Simulation summary

| crystal | symmetry | case | functional | remark | result | experiment |
|---|---|---|---|---|---|---|
| cubic InLaFr2I6 | Fm-3m | - | r2SCAN+D3(BJ)-ATM | - | mean electronic relative permittivity 3.844; long-wavelength refractive index (mean over directions) 1.960; birefringence (extraordinary less ordinary index) 0.000 | - |
| monoclinic YHSSe | P21/m | - | AM05 | - | mean electronic relative permittivity 6.404; long-wavelength refractive index (mean over directions) 2.530 | - |
| monoclinic Bi2ZrSrO8 | C2/m | - | DFT-r2SCAN | doubtful | mean electronic relative permittivity 5.440; long-wavelength refractive index (mean over directions) 2.332 | - |
| SiO2 | C2/m | - | r2SCAN+D3(BJ) | - | mean electronic relative permittivity 3.153; long-wavelength refractive index (mean over directions) 1.776 | SiO2 (amorphous): electronic permittivity 2.25; SiO2 (tridymite): refractive index 1.47 (at 589 nm) |
| monoclinic ordered LiAgSe0.5S0.5 | Pm | - | DFT-r2SCAN | doubtful | mean electronic relative permittivity 5.878; long-wavelength refractive index (mean over directions) 2.425 | - |
| cubic HgBe3Te4 | P-43m | under biaxial strain of +3% in the (110) plane | DFT-PBEsol | doubtful | mean electronic relative permittivity 9.392; long-wavelength refractive index (mean over directions) 3.065 | - |
| tetragonal Mg4KPAs2 | P4/mmm | - | DFT-PBEsol | doubtful | mean electronic relative permittivity 7.763; mean lattice thermal conductivity at 300 K 1.713 W/(m K); lattice thermal conductivity across the c axis at 300 K 2.336 W/(m K); lattice thermal conductivity along the c axis at 300 K 0.467 W/(m K); mean lattice thermal conductivity at 300 K with a single isotope of each element 1.753 W/(m K); long-wavelength refractive index (mean over directions) 2.786 | - |
| monoclinic AgBO2 | C2/m | - | DFT-PBEsol | - | mean electronic relative permittivity 3.817; long-wavelength refractive index (mean over directions) 1.954 | - |